compound & symmetry & case & method & remark & E$_{surf}$ [J m-2] & measured \\
\hline
rhombohedral perovskite lanthanum gallate(11$\bar{2}$0) & - & slab thickness = 5.5 Å & MACE-MPA-0 (machine-learned potential) & - & 0.84 & - \\
hexagonal TiPdGe(10$\bar{1}$0) & No. 189 & slab thickness = 9.5 Å & PBEsol & - & 2.04 & - \\
tetragonal Ca$_3$H$_2$I$_4$(100) & No. 139 & slab thickness = 8.9 Å & MACE-MPA-0+D3(BJ) (machine-learned potential) & - & 0.26 & - \\
tetragonal ordered Si$_{0.5}$Ge$_{0.5}$O$_2$(100) & No. 113 & slab thickness = 6.5 Å & r²SCAN & doubtful: it includes the strain energy of another functional's geometry & 1.26 & - \\
A-type yttria(11$\bar{2}$0) & - & slab thickness = 3.7 Å & SevenNet-0 (machine-learned potential) & - & 1.15 & Y2O3 (cubic, Ia-3): mean surface energy 1.66 J/m² (surface enthalpy) \\
cubic YB$_{12}$ (yttrium dodecaboride) & No. 225 & (001) facet, slab thickness = 11.2 Å & LDA & doubtful: it includes the strain energy of another functional's geometry & 3.90 & - \\
trigonal In$_2$BiTe$_3$(10$\bar{1}$0) & No. 164 & slab thickness = 11.5 Å & MACE-MPA-0 (machine-learned potential) & - & 0.21 & - \\
hexagonal SrAlSi(11$\bar{2}$0) & No. 187 & slab thickness = 4.2 Å & r2SCAN+D4 & doubtful: it includes the strain energy of another functional's geometry & 1.05 & - \\